DFT results

r2SCAN + spin-orbit coupling run on HoRh3C (space group Pm-3m, no. 221), n-type conduction (remark: The undoped crystal's own electrons and holes change the coefficient by 10 μV/K or more up to 10²¹ per cm³ at 300 K, up to 10²¹ at 600 K and up to 10²¹ at 900 K, and the second set's often at heavier doping and lower temperature too. Those values hang on the overlap, and on giving electrons and holes the same relaxation time. r2SCAN can close a real gap. In the DFT code and without spin-orbit coupling, HSE06 gives these bands no gap) finished: Seebeck coefficient S at T = 300 K and doping concentration 1e+18 cm⁻³ = -10 μV/K, Seebeck coefficient S at T = 300 K and doping concentration 1e+19 cm⁻³ = -10 μV/K, Seebeck coefficient S at T = 300 K and doping concentration 1e+20 cm⁻³ = -11 μV/K, Seebeck coefficient S at T = 300 K and doping concentration 1e+21 cm⁻³ = -12 μV/K
r2SCAN + spin-orbit coupling run on Sr6TeSe5 (space group C2/m, no. 12), valence-band holes finished: Seebeck coefficient S at T = 300 K and doping concentration 1e+18 cm⁻³ = 501 μV/K, Seebeck coefficient S at T = 300 K and doping concentration 1e+19 cm⁻³ = 306 μV/K, Seebeck coefficient S at T = 300 K and doping concentration 1e+20 cm⁻³ = 132 μV/K, Seebeck coefficient S at T = 300 K and doping concentration 1e+21 cm⁻³ = 37 μV/K
r2SCAN + spin-orbit coupling run on Cu2SiS3 (space group Cmc21, no. 36), valence-band holes finished: Seebeck coefficient S at T = 300 K and doping concentration 1e+18 cm⁻³ = 524 μV/K, Seebeck coefficient S at T = 300 K and doping concentration 1e+19 cm⁻³ = 328 μV/K, Seebeck coefficient S at T = 300 K and doping concentration 1e+20 cm⁻³ = 152 μV/K, Seebeck coefficient S at T = 300 K and doping concentration 1e+21 cm⁻³ = 58 μV/K
HSE06 + spin-orbit coupling run on BaLaAgO3 (space group P21/m), holes finished: Seebeck coefficient S at T = 300 K and doping concentration 1e+18 cm⁻³ = 769 μV/K, Seebeck coefficient S at T = 300 K and doping concentration 1e+19 cm⁻³ = 571 μV/K, Seebeck coefficient S at T = 300 K and doping concentration 1e+20 cm⁻³ = 372 μV/K, Seebeck coefficient S at T = 300 K and doping concentration 1e+21 cm⁻³ = 170 μV/K